Calculated properties

With r2SCAN, we obtain for In4PSb3 [Pmm2] an enthalpy of formation of -0.2 eV per atom.
Calculations on RbLiCu2Te2 [P-3m1] with PET-OMAD-S (machine-learned potential) yield an elastic constant C11 of 78.84 GPa, an elastic constant C12 of 29.16 GPa, an elastic constant C13 of 14.99 GPa, an elastic constant C33 of 51.60 GPa and an elastic constant C44 of 7.27 GPa.